Relaxed structures from a DFT study of the aqueous equilibrium [Y(H2PO4)(H2O)7]²⁺ + H2PO4⁻ ⇌ [Y(H2PO4)2(H2O)6]⁺ + H2O; ligand, in any protonation state: phosphate

They can include metastable forms and fragments. Learned potentials proposed many of the starting structures.

A dissolved species (16 H, 14 O, 2 P and 1 Y atoms, charge +1, singlet), relaxed in B3LYP-D4 in a continuum of water:
33
pbc="F F F"
Y 0.79 0.54 0.119
O 0.241 -1.343 1.248
P -0.733 -2.509 1.227
O -0.312 -3.76 1.91
O -1.068 -2.774 -0.337
O -2.138 -2.063 1.823
O -1.197 0.684 -1.005
P -2.633 0.281 -0.75
O -2.944 -1.097 -1.487
O -3.641 1.284 -1.457
O -3.01 0.209 0.706
O -0.796 1.437 1.719
O 1.932 0.62 2.284
O 1.578 2.787 0.521
O 0.82 -1.312 -1.599
O 3.116 0.088 -0.292
O 1.272 1.657 -2.003
H -0.356 -2.386 -0.913
H -2.501 -1.208 1.45
H -2.378 -1.833 -1.144
H -3.453 1.474 -2.393
H -0.577 1.254 2.646
H -1.684 1.034 1.557
H 1.92 -0.247 2.721
H 2.852 0.925 2.324
H 1.333 3.217 1.356
H 1.397 3.437 -0.176
H 0.549 -1.024 -2.486
H 1.671 -1.764 -1.72
H 3.412 -0.266 -1.145
H 3.634 -0.375 0.386
H 2.184 1.647 -2.335
H 0.718 1.385 -2.752

A dissolved species (14 H, 13 O, 2 P and 1 Y atoms, charge +1, singlet), relaxed in B3LYP-D4 in a continuum of water:
30
pbc="F F F"
Y -0.245 0.265 0.836
O 1.455 -1.662 0.712
P 2.275 -1.085 -0.573
O 1.626 0.297 -0.603
O 3.739 -1.22 -0.419
O 1.782 -1.928 -1.819
O -0.595 -1.052 -2.651
P -0.761 0.442 -2.538
O -1.205 0.911 -1.167
O 0.58 1.209 -2.936
O -1.781 0.894 -3.666
O -1.412 -1.64 -0.063
O -0.002 2.65 0.706
O 1.365 0.895 2.499
O -2.315 1.072 1.71
O -0.706 -1.086 2.773
H -2.728 1.822 1.252
H -1.233 -1.672 -1.033
H 2.186 1.306 2.184
H -0.093 2.996 -0.197
H -1.605 -1.441 2.866
H -3.028 0.431 1.863
H -1.142 -2.502 0.288
H 0.871 -1.665 -2.158
H 1.234 1.08 -2.205
H 0.769 3.097 1.09
H -0.111 -1.84 2.914
H 1.457 -2.62 0.871
H 1.642 0.207 3.127
H -2.017 1.838 -3.662

A dissolved species (16 H, 14 O, 2 P and 1 Y atoms, charge +1, singlet), relaxed in B3LYP-D4 in a continuum of water:
33
pbc="F F F"
Y 0.602 0.623 0.375
O -1.228 -0.094 -0.879
P -2.727 -0.23 -0.632
O -3.495 -0.234 -2.039
O -3.041 -1.702 -0.15
O -3.306 0.806 0.284
O 1.21 -1.564 -0.031
P 0.327 -2.716 -0.456
O -0.836 -2.997 0.458
O 1.161 -4.06 -0.586
O -0.168 -2.463 -1.954
O -1.15 2.034 1.234
O 1.473 1.242 2.547
O 3.03 0.498 0.28
O 1.296 2.929 0.028
O -0.539 -0.72 2.055
O 1.105 0.932 -1.978
H 0.543 0.407 -2.57
H 1.978 3.095 -0.642
H -0.762 -1.606 1.688
H 3.534 1.285 0.019
H -2.04 1.692 0.937
H 0.818 1.534 3.201
H -0.605 -1.582 -1.996
H -3.612 0.652 -2.423
H 1.57 3.433 0.811
H 1.993 -3.982 -1.085
H -2.227 -2.25 0.083
H 2.017 0.764 -2.261
H 2.185 1.901 2.577
H 3.372 -0.231 -0.262
H -1.11 2.964 0.963
H -1.368 -0.359 2.404

A dissolved species (16 H, 14 O, 2 P and 1 Y atoms, charge +1, singlet), relaxed in B3LYP-D4 in a continuum of water:
33
pbc="F F F"
Y 0.677 0.672 0.268
O -1.251 -0.044 -0.852
P -2.718 -0.218 -0.481
O -3.626 -0.039 -1.786
O -2.952 -1.728 -0.056
O -3.245 0.744 0.536
O 1.301 -1.487 -0.243
P 0.405 -2.632 -0.667
O -0.663 -2.969 0.346
O 1.26 -3.911 -1.068
O -0.22 -2.315 -2.097
O -1.038 2.102 1.146
O 1.626 1.241 2.417
O 3.082 0.676 -0.102
O 1.415 2.98 0.053
O -0.301 -0.748 1.988
O 0.958 0.959 -2.12
H 1.446 1.725 -2.459
H 0.705 3.637 -0.026
H -0.522 -1.625 1.598
H 3.409 -0.226 -0.251
H -0.953 2.367 2.074
H 1.92 2.154 2.564
H -0.666 -1.438 -2.051
H -3.409 -0.645 -2.515
H 2.054 3.198 -0.644
H 1.594 -4.429 -0.316
H -2.107 -2.252 0.109
H 0.112 0.944 -2.596
H 1.131 0.986 3.212
H 3.64 1.045 0.601
H -1.941 1.691 1.043
H -1.124 -0.413 2.377

A dissolved species with 12 outer waters (40 H, 26 O, 2 P and 1 Y atoms, charge +1, singlet), relaxed in B3LYP-D4 in a continuum of water:
69
pbc="F F F"
Y 0.459 0.114 0.41
O -1.366 -0.589 -0.817
P -2.862 -0.795 -0.617
O -3.581 -0.712 -2.024
O -3.15 -2.277 -0.177
O -3.487 0.193 0.346
O 0.979 -2.171 0.33
P 0.234 -3.5 0.371
O -1.139 -3.4 0.995
O 1.047 -4.571 1.192
O 0.186 -4.114 -1.087
O -1.357 1.741 0.828
O 1.024 1.205 2.532
O 2.904 0.097 0.626
O 1.096 2.359 -0.431
O -0.761 -0.959 2.188
O 1.317 -0.178 -1.837
H 2.124 0.346 -1.998
H 0.382 2.744 -0.985
H -1.003 -1.872 1.908
H 3.287 -0.692 0.178
H -1.361 2.1 1.743
H 1.445 2.091 2.376
H -0.129 -3.474 -1.808
H -3.268 0.083 -2.555
H 1.906 2.314 -0.989
H 2.016 -4.692 0.923
H -2.359 -2.744 0.265
H 0.747 -0.032 -2.635
H 0.217 1.408 3.057
H 3.2 0.029 1.567
H -2.215 1.255 0.737
H -1.586 -0.578 2.565
O -0.765 -2.417 -2.802
H -0.242 -1.989 -3.498
H -0.941 -1.691 -2.158
O -1.376 3.07 -1.536
H -1.653 3.999 -1.537
H -1.53 2.741 -0.617
O -4.632 2.508 -0.675
H -4.251 1.674 -0.32
H -3.902 2.901 -1.176
O -0.144 0.157 -4.102
H 0.303 0.746 -4.728
H -1.007 0.593 -3.904
O -1.395 2.033 3.569
H -1.616 2.758 4.172
H -2.145 1.397 3.594
O 3.499 -2.303 -0.614
H 2.528 -2.309 -0.416
H 3.569 -2.238 -1.579
O -2.517 1.341 -3.313
H -3.062 1.82 -3.955
H -2.176 2.023 -2.677
O 1.953 3.651 1.838
H 2.916 3.758 1.791
H 1.68 3.372 0.934
O 3.462 1.679 -1.588
H 3.67 1.269 -0.724
H 4.246 2.176 -1.862
O -3.199 0.047 3.035
H -3.48 0.043 2.086
H -3.787 -0.562 3.504
O 3.296 -0.123 3.324
H 3.918 0.483 3.755
H 2.434 0.351 3.323
O 3.542 -4.839 0.445
H 4.154 -4.897 1.195
H 3.705 -3.952 0.041

A dissolved species with 12 outer waters (42 H, 27 O, 2 P and 1 Y atoms, charge +1, singlet), relaxed in B3LYP-D4 in a continuum of water:
72
pbc="F F F"
Y 0.042 0.776 0.415
O -1.701 -0.149 -0.623
P -3.17 -0.436 -0.78
O -3.487 -0.421 -2.35
O -3.461 -1.919 -0.305
O -4.105 0.528 -0.104
O 0.672 -1.579 0.152
P -0.114 -2.876 0.083
O -1.378 -2.874 0.911
O 0.769 -4.088 0.567
O -0.424 -3.247 -1.434
O -2.121 2.129 1.034
O 0.282 2.298 2.268
O 1.977 -0.029 1.8
O 2.013 2.208 -0.158
O -1.102 -0.462 2.249
O 0.877 0.237 -1.955
H 1.66 -0.355 -1.96
H 2.869 1.724 -0.116
H -1.202 -1.381 1.9
H 1.816 -0.986 1.835
H -2.276 2.073 1.989
H 0.4 3.26 2.056
H -0.759 -2.507 -2.037
H -2.714 -0.82 -2.843
H 2.106 2.945 0.466
H 1.732 -4.105 0.255
H -2.674 -2.34 0.18
H 1.136 1.006 -2.485
H 0.894 2.082 3.002
H 2.035 0.3 2.732
H -2.906 1.701 0.621
H -2.039 -0.187 2.417
O -0.509 2.581 -1.123
H -1.272 2.489 -1.748
H 0.228 2.937 -1.639
O 4.112 0.462 0.184
H 4.988 0.64 0.558
H 3.527 0.214 0.939
O -3.765 0.096 2.655
H -4.207 -0.707 2.971
H -4.057 0.2 1.721
O 2.95 -1.575 -1.283
H 3.562 -0.917 -0.886
H 2.176 -1.598 -0.663
O 1.809 1.094 4.235
H 2.508 1.25 4.886
H 1.143 0.485 4.649
O -2.625 2.365 -2.831
H -2.991 1.459 -2.831
H -2.367 2.529 -3.751
O 3.268 -4.128 -0.235
H 3.873 -4.124 0.522
H 3.356 -3.235 -0.645
O -1.108 -1.368 -3.152
H -0.683 -1.665 -3.996
H -0.494 -0.692 -2.783
O 1.871 -3.391 -3.208
H 1.119 -3.535 -2.602
H 2.402 -2.72 -2.736
O -2.1 4.871 0.661
H -2.162 3.887 0.716
H -2.187 5.074 -0.282
O 0.427 -2.225 -5.232
H 0.091 -2.922 -5.814
H 1.019 -2.686 -4.584
O 0.47 4.92 1.602
H 1.093 5.076 0.876
H -0.429 5.005 1.195
O -0.209 -0.57 4.866
H 0.047 -1.481 5.077
H -0.525 -0.601 3.93
